Calculated properties

optB88-vdW gives La7YO12 (Pm) (+1.6% biaxial strain in the (001) plane) a calculated min. direct gap of 2.859 eV.

HSE06+D3 predicts that triclinic C₇H₈O₂Te (No. 2) (-0.75% uniaxial strain along [010]) has a maximum distance from O to its first-shell neighbors of 1.422 Å and an avg. transverse strain ε_T of 0.305 %.